Computed values

According to revPBE, V<sub>3</sub>Al<sub>2</sub>N (space group P4<sub>1</sub>32) (in the V<sub>3</sub>Ga<sub>2</sub>N lattice) has a density of states within about 0.4 eV of the Fermi level of 0.583 states/eV per atom.
At the LDA level, FeS (space group P-62c) shows a density of states within about 0.4 eV of the Fermi level of 1.025 states/eV per atom, a spin polarisation near the Fermi level of -33.70 % and a largest spin moment on one atom of 0.867 μB. As measured, FeS (NiAs type, P63/mmc) has an ordered moment of 4 μB (for Fe).
At the GGA-PBEsol level, HfZr2CN2 (space group C2/c) shows a density of states within about 0.4 eV of the Fermi level of 0.275 states/eV per atom.
According to LDA, CdNiS2 (space group Fd-3m) (remark: doubtful) has a density of states within about 0.4 eV of the Fermi level of 0.615 states/eV per atom.